DFT results

* BaSrGa2 (space group P4/mmm): r²SCAN wavelength of the dip in reflectivity 630 nm, reflectance at the dip 58 %